DFT results

With HSE06@PBE, we obtain for the (010) surface of GeSi2N4 (P21/m) (7.4 Å film) a theoretical lowest direct bandgap of 2.248 eV.